Crystal  Symmetry  Case  Theory  Remark  Result
Ge–Si bond oxidation by aqueous H2O2/NH3 in the GeH(OH)2-SiH3 cluster model of SiGe  -  stepwise oxidation mechanism, with 3 additional explicit waters, etchant as a preformed complex at 1 M  LC-ωPBE-D3(BJ)/SMD//B3LYP-D4  this method missed its lab check; ωB97M-V's barriers for Ge and SiGe are far above those from measured etch rates  activation free energy at 25 °C (largest rise from the reactants or any earlier minimum) 82.0 kJ/mol; log10 of the pseudo-first-order Eyring rate constant per bond in s⁻¹ at 25 °C and 1 mol/L preassociated etchant -1.6
Al3Ni2  P-3m1, no. 164  D5₁₃, shear plane (0001), shear direction [-12-10], other five stress components held at zero  DFT-r2SCAN  the indices depend on the axes' setting, which may be turned 180° about c from the usual one  relative change in shear-plane spacing at 1.4% shear strain 0.0 %; relative change in shear-plane spacing at 3.5% shear strain 0.0 %; relative change in shear-plane spacing at 7% shear strain 0.0 %; relative change in shear-plane spacing at 10.5% shear strain -0.1 %; relative change in shear-plane spacing at 14% shear strain -0.2 %; relative change in shear-plane spacing at 17.5% shear strain -0.4 %
rutile-type TiO2 with 1 Y and 1 Sb substituted on the Ti sublattice per 16-formula-unit cell  -  lowest in energy of the arrangements tried, relaxed to σ_ij = 0, Cm space group  DFT-PBEsol  not checked against measurements; the rutile cell can't hold a distortion that may lower it  lowest zone-centre optical mode frequency (48-atom cell, LO–TO splitting neglected) 37 cm-1; ω_max(Γ) (optical modes, 48-atom cell, no LO-TO splitting) 800 cm-1
m-ZrO2  -  point defect Pt_{Zr}, charge +2, spin 1, about C1 symmetry, nucleus: O with 1 Pt at 1.96 Å and 2 Zr at 2.36 to 2.42 Å, with the most spin  DFT-HSE06  a lower, rearranged state exists  Fermi contact hyperfine coupling a_iso of ¹⁷O -28.0 MHz; electron–nuclear dipolar coupling constant T for ¹⁷O (A∥ = A_iso + 2T) -58.2 MHz; e²qQ/h for ¹⁷O 11.4 MHz; asymmetry parameter η 0.81; spin-up minus spin-down electron count in the atom's Voronoi cell 0.772 electrons; integrated s spin density inside the atomic PAW sphere 0.012 electrons
the gas-phase protolysis WH3(O)Cl + H2 → WH4(O) + HCl  -  -  PBE0-D3(BJ)//ωB97X-D3(BJ)  the same calculation in ωB97M-V missed its lab check on transition metals' reaction enthalpies  ΔH_rxn at 298 K 182.7 kJ/mol
(10-10) surface of GaN, capped with one NH2 per top-layer Ga and one H per top-layer N, in which 6.1 NH2 per nm² have been replaced by Cl  -  removal of one surface atom as GaCl3(g), A = 0.99 nm² per surface cell  rev-vdW-DF2//r2SCAN+rVV10  not checked against measurements; an upper bound  removal energy at the easiest site found, with any ligands taken from the surface 5.61 eV
Ta2NiSe7  C2/m  r2SCAN structure, axes b < a < c  r2SCAN + spin-orbit coupling + Boltzmann transport with a constant mean free path  the same calculation in r2SCAN missed its lab check; without dispersion, so weakly bound layers or chains may lie too far apart; its Fermi surface is small, so slight doping could change this greatly; so anisotropic that a polycrystal's value can lie far from the mean  apparent Hall density at T = 295 K based on the magnitude of the average R_H 0.192 ×10²² cm⁻³; Hall mobility per nm of mean free path at 295 K 2.03 cm2/V·s
cubic Y2O3  Ia-3, no. 206  point defect Sb_{Y}, Y site with 6 O ligands, mean bond length 2.28 Å, net spin moment 1 μB when the charge is -1 and 0 μB when it is -2  DD-r2SCAN + one-dimensional multiphonon theory with HSE06 coupling  one charge is never the lowest (negative U); such values missed their lab check badly, and real capture can be far faster  direct multiphonon electron capture cross-section at 300 K, charge state -1 2e-18 cm²
bare W(110)  -  surface W atom (bonded to 10 W, and to Ti and Br of the adsorbate; level with the adsorbate-free surface's top heavy atom; one of 4 alike) beside reacted TiBr4 (split into Br2Ti (on W) and 2 × Br (on W)), coverage 0.88 per nm²  r2SCAN on r2SCAN+rVV10 geometries  other products may be lower  Bader charge on W in the ground state -0.05 e; final-state Bader charge of W, including the core-hole charge -0.64 e; spread of initial-state W 4f7/2 binding-energy shifts over like sites (maximum minus minimum) 0.30 eV
amorphous InZnO_x (In/Zn = 1/1)  -  O atom (bonded to 1 In and 2 Zn; 2.89 Å from the defect) at an O vacancy (charge +2; the missing O was bonded to 4 In; nearest metals In at 2.6 Å, In at 2.7 Å, In at 2.7 Å, In at 2.8 Å and Zn at 3.4 Å)  DFT-r2SCAN  not checked against measurements; a learned potential made the glass; includes a lasting rearrangement of the glass; without the cell's charged background, about 0.2 eV higher per unit of positive charge; with the core hole its sign may differ  O 1s binding energy shift in the initial-state approximation, relative to the O mean in the pristine film -0.14 eV; initial-state chemical shift of the O 1s XPS binding energy from the same atom's defect-free value 0.26 eV
hexagonal La2O3  -  point defect Ni_{La}, charge -2, spin 1/2, about C1 symmetry, nucleus: O with 1 Ni at 2.10 Å and 5 La at 2.58 to 2.84 Å, 2.1 Å from the atom with the most spin  DFT-HSE06  -  ¹⁷O principal hyperfine coupling constant (smallest in magnitude) -21.7 MHz; ¹⁷O A-tensor eigenvalue of intermediate magnitude -21.8 MHz; largest-magnitude principal value of the ¹⁷O hyperfine tensor -44.6 MHz; core correction A_1c to the ¹⁷O Fermi-contact hyperfine coupling 5.68 MHz
pristine (-111) facet of m-HfO2  -  N atom (in C6H4N3; bonded to C and N, and to Hf of the surface) of reacted benzotriazole (split into C6H4N3 (on Hf) and H (on O)), 0.76 nm⁻² coverage  PBEsol ΔSCF on r2SCAN+rVV10 geometries  not checked against measurements; other products may be lower  core-level N 1s binding-energy shift (relative to N bonded to N and C in gaseous benzotriazole) -0.74 eV
C migration along a Σ3 [1-10](111) symmetric tilt boundary of bcc-Ta  -  -  RPBE  the same calculation in r2SCAN missed its lab check  energy of C in the substitutional position above its ground-state configuration there 0.48 eV; ΔE(C_i) relative to the most stable C state there 0.00 eV
amorphous InZnO_x (In/Zn = 5/1)  -  O atom (bonded to 3 In; to 4 In without the defect; 3.15 Å from the defect) at an O vacancy holding one H (charge -1; as H on metal; the missing O was bonded to 3 In; nearest metals In at 1.7 Å, In at 1.9 Å, In at 2.3 Å, Zn at 3.0 Å and In at 3.8 Å)  HSE06 on r2SCAN geometries  such values missed their lab check; a learned potential made the glass; it may ionize in a larger cell; metals trap two of the electrons, and in HSE06 such forms are almost never as stable as charge +1  electric quadrupole coupling constant C_Q of the O-17 nucleus 4.33 MHz
Pca2₁ ZrO2 with 6.25% In on cation sites, compensated by vacancies on 1.56% of O sites  -  (111) film, biaxial strain ε = 0%, one Zr30In2O63 quasirandom cell, lowest-lying unconstrained +P to −P path found, 32 f.u.  DFT-PBEsol  not checked against measurements  barrier height for polarization switching 28.0 meV per formula unit
zinc-blende ZnS(110) with one H2S per outermost Zn, two thirds intact and one third as SH + H  -  surface S atom (bonded to H and Zn; accepting an H bond from N, donating an H bond to S; 0.3 Å above the adsorbate-free surface's top heavy atom) beside reacted HNMe2 (turned into C2H8N (with H from the slab, with no bond to the surface)), 0.82 nm⁻² coverage  r2SCAN ΔSCF on r2SCAN+rVV10 geometries  its lab check passed, but had no case like this; the surface is metastable, as it has a lower form; other products may be lower  binding energy E_b of the sulfur 2p3/2 level with respect to the vacuum level of the surface without adsorbates (calibrated to one measured line) 166.60 eV; ΔE_B(S 2p3/2) relative to the substrate line 0.23 eV; S 2p3/2 initial-state shift vs. the substrate line -0.58 eV; S 2p3/2 XPS shift due to final-state effects, measured from the substrate's own peak 0.81 eV
the gas-phase dissociation CoF(iPr-amd)⁻ → Co(iPr-amd) + F⁻  -  iPr-amd: N,N'-diisopropylacetamidinato  ωB97M-V//ωB97X-D3(BJ)  not checked against measurements  energy change on dissociation at 0 K 3.03 eV
In-Ga-Zn oxide (amorphous, 3:1:1 metal atomic ratio)  -  O atom (bonded to 1 In, 1 Ga and 2 Zn; to 2 In, 1 Ga and 2 Zn without the defect; 2.71 Å from the defect) at interstitial H (charge -1; as a hydroxyl; nearest metals Ga at 2.4 Å, Zn at 2.5 Å, In at 2.6 Å, In at 2.8 Å and In at 2.9 Å)  DFT-r2SCAN  not checked against measurements; a learned potential made the glass; it may ionize in a larger cell; metals trap two of the electrons, and in HSE06 such forms are almost never as stable as charge +1; includes a lasting rearrangement of the glass; without the cell's charged background, about 0.2 eV higher per unit of positive charge; with the core hole its sign may differ  O 1s binding energy shift in the initial-state approximation, relative to the O mean in the pristine film -0.41 eV; initial-state chemical shift of the O 1s XPS binding energy from the same atom's defect-free value -0.21 eV
near-interface oxygen vacancy at Al2O3/4H-SiC(0001)  -  0.8 Å into the a-Al2O3 from interface 1, (0001) Si face of 4H-SiC in contact with Al2O3  HISS  one site in one model; one charge is only metastable; the glass itself may hold the carrier; includes a wider rearrangement of the stack; the same calculation in HSE06 missed its lab check  thermodynamic transition level ε(0/-2) relative to the 4H-SiC valence band maximum 3.97 eV
amorphous InGaZnO4  -  Zn atom (neighbours O at 1.98, 2.04, 2.11 and 2.14 Å; H at 1.69 Å; nearest metal In at 2.89 Å; 1.69 Å from the defect) at an O vacancy holding one H (charge -1; as H on metal; the missing O was bonded to 3 In and 1 Zn; nearest metals In at 2.1 Å, In at 2.1 Å, In at 2.4 Å, Zn at 2.4 Å and Zn at 3.0 Å)  DFT-r2SCAN  not checked against measurements; a learned potential made the glass; it may ionize in a larger cell; metals trap two of the electrons, and in HSE06 such forms are almost never as stable as charge +1; without the cell's charged background, about 0.2 eV higher per unit of positive charge; with the core hole its sign may differ  Zn 1s binding energy shift in the initial-state approximation, relative to the Zn mean in the pristine film 0.21 eV; initial-state chemical shift of the Zn 1s XPS binding energy from the same atom's defect-free value 0.20 eV
wurtzite AlN  P63mc, no. 186  (Ge_{Al} + Be_{Al}) complex, charge-state-specific ground-state geometry  DFT-HSE06  not checked against measurements  defect relaxation volume for q = 0 -4.0 Å³; slope of the defect formation energy versus biaxial strain in the (001) plane (tensile positive) for charge state 0 87 meV/%; strain derivative of the defect formation energy for uniaxial stress along [100] (tensile strain positive), charge state 0, minimum over defect orientations 29 meV/%; maximum ∂E_form/∂ε over orientations, uniaxial tension along [100] with lateral relaxation, charge state 0 34 meV/%
bare ruthenium (0001) substrate  -  band of the Ru-F stretch of F bonded to Ru and W (mixed with the skeletal bend at W bonded to five F and three Ru; one mode per cell) at the reacting site before the step WF5* → WF4* + F* (earlier: WF6 dissociates at its bond to F), A_cell = 1.0 nm²  r2SCAN+rVV10  not checked against measurements  infrared band strength per cell for out-of-plane polarisation 14 km/mol
amorphous In-Ga-Zn oxide (In:Ga:Zn = 2:3:1)  -  O atom (of a hydroxyl; neighbours In at 2.14 Å (which has 5 O), In at 2.37 Å (6 O), In at 2.43 Å (5 O); H at 0.986 Å; 0.99 Å from the defect) at interstitial H (charge +1; as a hydroxyl; nearest metals In at 2.5 Å, In at 2.6 Å, In at 2.8 Å, In at 2.9 Å and Ga at 3.1 Å), 1 eV broadening, energy scale calibrated to ZnO's measured peak  r2SCAN with half a core hole  not checked against measurements; a learned potential made the glass  O K-edge XANES peak height (absolute cross section, peak 1 of 2) 0.82 Mb; O K-edge absorption cross section at the 2nd of 2 peaks 1.55 Mb
In-Ga-Zn oxide (amorphous, 2:1:1 metal atomic ratio)  -  In atom (with a share of the trapped electrons; neighbours O at 2.17, 2.20, 2.22, 2.24 and 2.32 Å; nearest metal In at 2.78 Å; 3.2 Å from the defect) at interstitial H (charge -1; as a hydroxyl; nearest metals In at 2.4 Å, Ga at 2.5 Å, In at 2.8 Å, In at 2.8 Å and In at 3.2 Å)  DFT-r2SCAN  not checked against measurements; a learned potential made the glass; it may ionize in a larger cell; metals trap two of the electrons, and in HSE06 such forms are almost never as stable as charge +1; includes a lasting rearrangement of the glass; without the cell's charged background, about 0.2 eV higher per unit of positive charge; with the core hole its sign may differ  In 1s binding energy shift in the initial-state approximation, relative to the In mean in the pristine film -0.19 eV; initial-state chemical shift of the In 1s XPS binding energy from the same atom's defect-free value 0.33 eV
glassy GeSe2  -  reaction Se-Se + H2S → Se-SH + H-Se of one molecule with one Se-Se bond, at one 2.35 Å bond picked as typical, with the attacked Se bonded to 1 Se and 1 Ge, and the leaving Se to 1 Se and 1 Ge at an angle of 94° to the bond, with the molecule beside it, before it reacts  r2SCAN+rVV10  a learned potential made the glass  Se(attacked)–Se(leaving) distance 2.35 Å; d(Se–S) between the attacked atom and the S from the molecule 3.62 Å; S–H distance (S from the molecule, H the transferred atom) 1.35 Å; distance between the leaving-group selenium and the transferring hydrogen 3.64 Å
amorphous InZnO_x (In/Zn = 1/5)  -  O atom (bonded to 2 In and 2 Zn; 2.62 Å from the defect) at an O vacancy (charge 0; the missing O was bonded to 2 In and 2 Zn; nearest metals In at 1.5 Å, Zn at 2.0 Å, In at 2.5 Å, Zn at 2.5 Å and Zn at 3.3 Å)  LAK on r2SCAN geometries  such values missed their lab check; a learned potential made the glass; includes a lasting rearrangement of the glass  electric quadrupole coupling constant C_Q of the O-17 nucleus 3.32 MHz
C diffusion along the Σ11 (113)[1-10] symmetric tilt grain boundary in fcc Cu  -  -  DFT-r2SCAN  this method missed its lab check  energy of C in the substitutional position above its ground-state configuration there 1.01 eV; ΔE(C_i) relative to the most stable C state there 0.00 eV
amorphous GaZnO_x (Ga/Zn = 1/1)  -  O atom (neighbours Ga at 1.88 Å (which has 4 O), Ga at 1.91 Å (4 O), Zn at 1.91 Å (3 O); 2.35 Å from the defect) at an O vacancy (charge +2; the missing O was bonded to 1 Ga and 3 Zn; nearest metals Ga at 2.1 Å, Zn at 2.2 Å, Zn at 2.3 Å, Zn at 2.4 Å and Zn at 3.7 Å), 1 eV broadening applied, energy calibrant: measured ZnO peak  r2SCAN with half a core hole  not checked against measurements; a learned potential made the glass  O K-edge XANES peak height (absolute cross section, peak 1 of 3) 1.10 Mb; O K-edge absorption cross section at the 2nd of 3 peaks 0.78 Mb; O K-edge absorption cross section at the 3rd of 3 peaks 0.70 Mb
reconstructed amorphous Al2O3 with OH, plus 0.9 HF per nm²  -  recoil ejection of AlF(OH) from the surface, COM kick to AlF(OH) along the outward normal, 2 Al-O bonds to slab, group's Al at depth 2.05 Å from topmost atom, A_cell = 1.11 nm², T = 0 K  r2SCAN molecular dynamics  not checked against measurements; a learned potential made the glass  outward E_kin of AlF(OH) after escape (estimate for 16.22 eV recoil) 1.96 eV; outward E_kin of AlF(OH) after escape (estimate for 17.15 eV recoil) 3.81 eV; outward E_kin of AlF(OH) after escape (estimate for 19.18 eV recoil) 6.84 eV
BaTiO3 (perovskite, 8 f.u. cell, 1 La in place of Ba, 1 Al in place of Ti)  -  single SQS, relaxed to zero stress  HSE06 on r2SCAN+rVV10 geometries  not checked against measurements  formation energy relative to 0.875 perovskite BaTiO3 + 0.125 perovskite LaAlO3 92.5 meV per formula unit
reaction HfCp2* → Hf(cyclo[CCHCHCHCH])(Cp)* + H* on Si-terminated HfSi(210) (axes b < c < a)  -  -  rev-vdW-DF2  this method puts whole depositions too far uphill  ΔE_r (each adsorbed species calculated separately) -0.56 eV
HfSiO4  I41/amd, no. 141  (Ti_{Hf} + La_{Hf}) complex, charge +1, spin 1, about C1 symmetry, nucleus: O with 1 Si at 1.64 Å and 1 Hf at 2.07 Å, with the most spin  DFT-HSE06  -  integrated p spin density inside the atomic PAW sphere 0.514 electrons